Calculations on perovskite KCuF3 [I4/mcm] with DFT-HSE06 yield a high-frequency dielectric constant of 2.34, a refractive index of 1.53, a n_max − n_min of 0.023, a sub-bandgap reflectance of 0.044 and an electronic dipole polarizability of 4.90 Å³ per formula unit.
Calculations on Ag₂CuPS₄ [I-4, tetragonal] with DFT-r2SCAN yield an ordinary index of refraction n_o (E ⊥ c) of 2.721 and a refractive index for light polarized along the c axis of 2.687.
Calculations on FeTa₃(PO₄)₆ [R3, rhombohedral] with r2SCAN+U and HSE06 yield a maximum polar LO phonon wavenumber of 1304 cm-1.
Calculations on ScZrV₂O₆ [P1, triclinic] with r2SCAN+U yield a root mean square displacement (RMSD) of Sc along the crystallographic a axis at 298 K of 0.063 angstrom, a √⟨u_b²⟩ of Sc at 298 K of 0.063 angstrom, a 298 K rms displacement ⟨u_c²⟩^(1/2) of scandium atoms of 0.065 angstrom, a root mean square displacement (RMSD) of Zr along the crystallographic a axis at 298 K of 0.063 angstrom, a √⟨u_b²⟩ of Zr at 298 K of 0.063 angstrom and a 298 K rms displacement ⟨u_c²⟩^(1/2) of zirconium atoms of 0.060 angstrom.
With r2SCAN+U, we obtain for the vanadium 2p3/2 core state in K₂BaMnV₂O₈ [P-3m1, trigonal] a core-electron binding energy (CEBE) measured from the VB top of 517.51 eV.
With DFT-r2SCAN, we obtain for NbSb₃O₈ [Pc, monoclinic] (T = 300 K) a phononic part of the thermal conductivity of 2.8 W/(m K), a lattice thermal conductivity κ_pure of isotopically pure material of 2.8 W/(m K), a polycrystalline lattice thermal conductivity (100 nm grain size) of 2.3 W/(m K), a phonon thermal diffusivity D_ph of 1.2 mm²/s, a volumetric heat capacity at constant volume of 2.39 MJ/(m³ K) and a heat-capacity-weighted anharmonic phonon linewidth as a percentage of frequency of 2.6.
Calculations on Ba₂MgBi₂ [Cmc2₁, orthorhombic] with r2SCAN+rVV10 and r2SCAN yield an elastic stiffness C44 of 13.3 GPa, an elastic stiffness C55 of 23.5 GPa and an elastic stiffness C66 of 25.8 GPa.
With DFT-r2SCAN, we obtain for InB5O8(OH)2 [C2] an rms vibrational amplitude of indium along a single axis at T = 0 K of 0.032 angstrom, an rms vibrational amplitude of hydrogen along a single axis at T = 0 K of 0.120 angstrom, an rms vibrational amplitude of boron along a single axis at T = 0 K of 0.049 angstrom and an rms vibrational amplitude of oxygen along a single axis at T = 0 K of 0.050 angstrom.
With r2SCAN+SOC, we obtain for stannite Cu₂CdSnSe₄ (remark: The undoped crystal's own electrons and holes change the coefficient by 10 μV/K or more up to 10¹⁹ per cm³ at 300 K, up to 10²⁰ at 600 K and up to 10²⁰ at 900 K, and the second set's often at heavier doping and lower temperature too. Those values, of which some even have their sign reversed, hang on the gap, and on giving electrons and holes the same relaxation time. r2SCAN can close a real gap) an intrinsic S at room temperature of -65 μV K⁻¹, an intrinsic S at 600 K of -52 μV K⁻¹ and an intrinsic S at 900 K of -48 μV K⁻¹.
Calculations on Sc₄TiN₅ [I4/mmm, tetragonal] with DFT-r2SCAN yield a ħΩ_p of 3.6 eV, a root-mean-square Fermi velocity of 0.59 ×10⁶ m/s, a logarithmic moment ω_ln of the Eliashberg function of 34 meV, a coupling-weighted RMS phonon energy of 43 meV, an EPC constant λ × second moment of the phonon energy ⟨ω²⟩ of 730 meV² and an energy below which phonons contribute 50% of the EPC constant λ of 38 meV.
Calculations on the tellurium 3d core state in Rb₂Hg₃Te₄ [Pbcn, orthorhombic] (reference: NiTe2, in space group 164) with DFT-r2SCAN yield a core-electron binding energy (CEBE) measured from the VB top of 571.78 eV, a core-level shift of -0.84 eV, an initial-state core-level shift of -1.60 eV and a screening contribution to the core-level shift of 0.76 eV.
With r2SCAN+U, we obtain for CoGeRuO₆ [P-31c, trigonal] (remark: may be too low, without LO-TO splitting) an ω_max of 674 cm-1.